According to DFT-r2SCAN, Cu₄KS₃ (P4/mmm, No. 123) has a volume of 17.3 Å³/atom.

At the r²SCAN+rVV10 level, Rb3TaTe4 (I-43m) shows a volume of 41.6 Å³/atom.

According to DFT-PBE, IrScGe (Pnma, No. 62) has a volume of 16.9 Å³/atom.

According to DFT-r2SCAN, Ni₂YbH₆ (P6/mmm, No. 191) has a volume of 7.5 Å³/atom.

According to r²SCAN+rVV10, RuThI (P3̄m1, No. 164) has a volume of 30.6 Å³/atom.

At the DFT-r2SCAN level, Cs₃B₁₂H₁₂Br (R3̄m, No. 166) shows a volume of 13.4 Å³/atom.

According to DFT-r2SCAN, Al₄Mg₃Si₃N₁₀ (P1, No. 1) has a volume of 10.5 Å³/atom.

According to DFT-PBE, FeSiS (P2₁/c, No. 14) has a volume of 13.2 Å³/atom.